First-principles data

PET-OMAD-S (machine-learned potential) predicts that Ta5NbRh2 [P-4m2] has an elastic constant C44 of 76.15 GPa, a Poisson's ratio (Hill average) of 0.296, a longitudinal speed of sound in a polycrystal of 4.724 km/s, a transverse speed of sound in a polycrystal of 2.542 km/s and an elastic Debye temperature of 330.5 K.
PET-MAD-S 1.6 (machine-learned potential) gives B5AlP4As2 [P3m1] an elastic constant C44 of 83.09 GPa, a Poisson's ratio (Hill average) of 0.185, a Vickers hardness (empirical estimate) of 15.59 GPa, a longitudinal speed of sound in a polycrystal of 8.594 km/s, a transverse speed of sound in a polycrystal of 5.344 km/s and an elastic Debye temperature of 735.0 K.
MACE-MPA-0 (machine-learned potential) gives RuNi4Al5 [P4/mmm] an elastic constant C44 of 108.9 GPa, a Poisson's ratio (Hill average) of 0.294, a longitudinal speed of sound in a polycrystal of 6.698 km/s, a transverse speed of sound in a polycrystal of 3.617 km/s and an elastic Debye temperature of 519.4 K.
MACE-MPA-0 (machine-learned potential) gives BeOsSn [I4mm] an elastic constant C44 of 101.0 GPa, a Poisson's ratio (Hill average) of 0.319, a longitudinal speed of sound in a polycrystal of 5.277 km/s, a transverse speed of sound in a polycrystal of 2.722 km/s and an elastic Debye temperature of 373.6 K.
PET-OMat-S (machine-learned potential) predicts that Sc4SbGaN2 [P-6m2] has an elastic constant C44 of 65.59 GPa, a Poisson's ratio (Hill average) of 0.244, a longitudinal speed of sound in a polycrystal of 6.222 km/s, a transverse speed of sound in a polycrystal of 3.621 km/s and an elastic Debye temperature of 469.6 K.
PET-MAD-S 1.6 (machine-learned potential) gives NbTi5C3N3 [P4mm] an elastic constant C44 of 144.9 GPa, a Poisson's ratio (Hill average) of 0.230, a longitudinal speed of sound in a polycrystal of 9.323 km/s, a transverse speed of sound in a polycrystal of 5.523 km/s and an elastic Debye temperature of 842.7 K.
DFT-PBEsol gives Hg2Cd4SeTe5 [P3m1] an elastic constant C44 of 11.93 GPa, a Poisson's ratio (Hill average) of 0.355, a longitudinal speed of sound in a polycrystal of 3.061 km/s, a transverse speed of sound in a polycrystal of 1.451 km/s and an elastic Debye temperature of 150.9 K.
PET-OMAD-S (machine-learned potential) predicts that CSi5 [P3m1] has an elastic constant C44 of 52.36 GPa, a Poisson's ratio (Hill average) of 0.264, a Vickers hardness (empirical estimate) of 8.775 GPa, a longitudinal speed of sound in a polycrystal of 8.424 km/s, a transverse speed of sound in a polycrystal of 4.769 km/s and an elastic Debye temperature of 620.0 K.
revPBE0 gives LiCuInAlS4 [I-4] an elastic constant C44 of 34.64 GPa, a highest zone-centre vibration of the computed cell of 422.4 cm⁻¹, a Poisson's ratio (Hill average) of 0.297, a longitudinal speed of sound in a polycrystal of 5.106 km/s, a transverse speed of sound in a polycrystal of 2.744 km/s and an elastic Debye temperature of 330.9 K.
DFT-PBEsol predicts that LiYAuGa [F-43m] has an elastic constant C44 of 52.89 GPa, a Poisson's ratio (Hill average) of 0.306, a longitudinal speed of sound in a polycrystal of 4.069 km/s, a transverse speed of sound in a polycrystal of 2.151 km/s and an elastic Debye temperature of 274.3 K.
MACE-MPA-0 (machine-learned potential) predicts that Pd2InGa [P4/mmm] has an elastic constant C44 of 33.99 GPa, a Poisson's ratio (Hill average) of 0.398, a longitudinal speed of sound in a polycrystal of 3.728 km/s, a transverse speed of sound in a polycrystal of 1.534 km/s and an elastic Debye temperature of 203.2 K.
DFT-PBEsol predicts that RbCuSe [P-6m2] has an elastic constant C44 of 16.17 GPa, a Poisson's ratio (Hill average) of 0.252, a longitudinal speed of sound in a polycrystal of 3.749 km/s, a transverse speed of sound in a polycrystal of 2.159 km/s and an elastic Debye temperature of 242.8 K.
SevenNet-0 (machine-learned potential) predicts that SrLaBiS [R3m] has an elastic constant C44 of 24.48 GPa, a Poisson's ratio (Hill average) of 0.348, a longitudinal speed of sound in a polycrystal of 3.337 km/s, a transverse speed of sound in a polycrystal of 1.613 km/s and an elastic Debye temperature of 168.8 K.
PET-OMat-S (machine-learned potential) gives ScCu2YO4 [P-3m1] an elastic constant C44 of 30.15 GPa, a Poisson's ratio (Hill average) of 0.319, a longitudinal speed of sound in a polycrystal of 6.399 km/s, a transverse speed of sound in a polycrystal of 3.300 km/s and an elastic Debye temperature of 452.7 K.
PET-MAD-S 1.6 (machine-learned potential) predicts that VRuGe [P-6m2] has an elastic constant C44 of 19.56 GPa, a Poisson's ratio (Hill average) of 0.390, a longitudinal speed of sound in a polycrystal of 5.378 km/s, a transverse speed of sound in a polycrystal of 2.286 km/s and an elastic Debye temperature of 319.6 K.
SevenNet-0 (machine-learned potential) gives Mg2NiCu3 [R-3m] an elastic constant C44 of 33.86 GPa, a Poisson's ratio (Hill average) of 0.342, a longitudinal speed of sound in a polycrystal of 5.129 km/s, a transverse speed of sound in a polycrystal of 2.516 km/s and an elastic Debye temperature of 348.2 K.